First-principles data

Compound; Symmetry; System; Theory; Remark; Result
α-Al2O3; -; Hg_Al, charge 0, spin 1/2, about C1 symmetry, nucleus: O with 4 Al at 1.84 to 2.00 Å, 6.01 Å from the atom with the most spin; r2SCAN on HSE06 geometries; in a test radical the isotropic part was over 25% off the all-electron value; "isotropic ¹⁷O hyperfine coupling a -8.17 MHz; axial ¹⁷O hyperfine coupling b (A∥ = a + 2b) -4.35 MHz"
monoclinic HfO2; -; Sn_Hf-Y_Hf, charge 0, spin 1/2, about C1 symmetry, nucleus: O with 3 Hf at 2.05 to 2.13 Å, 2.74 Å from the atom with the most spin; PBEsol on HSE06 geometries; -; "isotropic ¹⁷O hyperfine coupling a -2.37 MHz; axial ¹⁷O hyperfine coupling b (A∥ = a + 2b) -6.26 MHz; net spin on the atom (in its Voronoi cell) 0.039 electrons"
ordered Hf0.5Zr0.5O2; No. 7; Sr_Hf-V_O, polar orthorhombic phase, Hf and Zr in alternate (001) planes, charge +1, spin 1/2, on the O site with 2 Hf and 1 Zr at a mean 2.11 Å, about C1 symmetry, nucleus: O with 2 Hf at 2.11 to 2.18 Å, 1 O at 2.20 Å and 1 Zr at 2.21 Å, 2.2 Å from the atom with the most spin; r2SCAN on HSE06 geometries; "this charge is never the stable one; in a test radical the isotropic part was over 25% off the all-electron value"; "isotropic ¹⁷O hyperfine coupling a -83.7 MHz; axial ¹⁷O hyperfine coupling b (A∥ = a + 2b) -74.5 MHz"
monoclinic ZrO2; -; Ge_Zr-O_i, charge +1, spin 1/2, about C1 symmetry, nucleus: O with 3 Zr at 2.05 to 2.15 Å, 2.98 Å from the atom with the most spin; r2SCAN on HSE06 geometries; in a test radical the isotropic part was over 25% off the all-electron value; "isotropic ¹⁷O hyperfine coupling a -10.0 MHz; axial ¹⁷O hyperfine coupling b (A∥ = a + 2b) -8.14 MHz"
MgO; No. 225; Pd_Mg, charge +1, spin 1/2, about D4h symmetry, nucleus: O with 1 Pd at 2.05 Å and 5 Mg at 2.12 to 2.19 Å, 2.05 Å from the atom with the most spin, mean of 4 alike; PBEsol on HSE06 geometries; -; "isotropic ¹⁷O hyperfine coupling a -12.3 MHz; axial ¹⁷O hyperfine coupling b (A∥ = a + 2b) -4.19 MHz; quadrupole coupling eQVzz/h of ¹⁷O -5.86 MHz; net spin on the atom (in its Voronoi cell) 0.021 electrons"
rutile TiO2; -; Cr_Ti, charge +1, spin 1/2, about C1 symmetry, nucleus: O with 1 Cr at 1.84 Å and 2 Ti at 2.00 to 2.07 Å, 1.84 Å from the atom with the most spin; r2SCAN on HSE06 geometries; in a test radical the isotropic part was over 25% off the all-electron value; "isotropic ¹⁷O hyperfine coupling a 1.88 MHz; axial ¹⁷O hyperfine coupling b (A∥ = a + 2b) -8.23 MHz"
α-quartz GeO2; P3121; Hf on Ge's site next to a vacancy of Ge, charge -1, spin 1/2, about C1 symmetry, nucleus: O with 1 Ge at 1.70 Å and 1 Hf at 2.02 Å, part of the defect, 3.42 Å from the atom with the most spin; HSE06 hybrid DFT; -; "isotropic ¹⁷O hyperfine coupling a 0.03 MHz; axial ¹⁷O hyperfine coupling b (A∥ = a + 2b) -0.21 MHz; quadrupole coupling eQVzz/h of ¹⁷O -6.55 MHz; field-gradient asymmetry η 0.23; net spin on the atom (in its Voronoi cell) 0.000 electrons"